First-principles data

RPBE//rev-vdW-DF2 predicts that splitting of Co(CO)₂* into co-products Co(CO)* and CO* on the (0001) face of cobalt has a forward activation barrier from the adsorbed reactant of 0.26 eV.
GGA-PBEsol predicts that hydrogen atoms randomly occupying nitrogen lattice sites in tantalum nitride [Fm3̄m, no. 225] (5.8 per 100 lattice sites, or 12% of the N sites) (remark: the perfect host distorts too) has a g(EF), electronic density of states per atom at the Fermi level of 0.31 states/(eV atom).
RPBE gives interfacial Si in the Cu(111)/N-TiN(111) coincidence interface (N-terminated TiN) (one solute atom per 0.66 nm², matched at 4:3 surface cells, rotated by 30°, TiN strained by -2.4% and -2.4%) (remark: not checked against measurements; an idealized interface, with no sites tried inside the TiN) an E_seg,min (from a bulk Cu substitutional site, negative if bound) of -0.30 eV.
ωB97M-V/SMD//B3LYP-D4 gives Si–N bond cleavage in Si(OH)₃-NHSiH₃ (a silicon nitride cluster model) by HF₂⁻ with NH₄⁺ in aqueous solution (3 further explicit waters, etchant at 1 mol/L, its parts already together, associative path) (remark: this method missed its lab check; ωB97M-V's Si-N barriers are far below those from measured etch rates) a gas-phase electronic contribution to ΔG‡ at 25 °C of -56.9 kJ mol⁻¹, an implicit solvation contribution to the free energy barrier at 25 °C of 36.4 kJ mol⁻¹, a ΔZPE‡ at 25 °C of 12.7 kJ mol⁻¹, a thermal enthalpy contribution to ΔG‡ at 25 °C of -1.7 kJ mol⁻¹ and a −TΔ‡S (25 °C) of 57.0 kJ mol⁻¹.
PBEsol on r²SCAN geometries gives an interstitial metal atom, Cd, in organosilicate low-k dielectric (SiCOH) with [CH3]/[Si] = 2/3 (charge +2, Fermi level at mid-gap, mean over cells' lowest sites) (remark: not checked against measurements; the glass is a bond-switching model) a dissolution energy relative to bulk Cd of 3.63 eV and a solution energy (atomic Cd reference) of 2.43 eV.
ωB97X-D3(BJ) gives gaseous LuH3 (name: lutetium trihydride) a Lu–H distance (center to ligand) of 1.946 Å and an angle subtended at Lu by two H atoms of 120 deg.
rev-vdW-DF2//r²SCAN+rVV10 predicts that the reaction Ga(CH3)* + F* + Al(CH3)3(g) → Ga(CH3)2* + AlF(CH3)2(g) at a top Ga atom (originally bonded to 3 F and 2 O) on fluorinated β-Ga₂O₃ (010) surface with an F coverage of 11.6 nm⁻² (1.37 nm² cell) (remark: not checked against measurements; a state may be metastable; the surface is metastable, as it has a lower form) has a reaction energy of the ligand uptake step of -0.24 eV.
PBEsol on r²SCAN geometries predicts that the model's 39 N atoms bonded to six Ti in the electrode in a stack of amorphous Al₂O₃ layer between (001)-oriented TiN electrodes (remark: atoms' shifts narrowly missed their lab check; one small model of the interface; the stack has a lower, rebuilt form) has an average initial-state N 1s chemical shift from the mean binding energy in the electrode interior of 0.08 eV, a lowest N 1s binding energy shift without final-state screening, with zero at the mean line in the electrode interior of -0.05 eV and a maximum N 1s initial-state CLS with respect to the average line position in the electrode interior of 0.22 eV.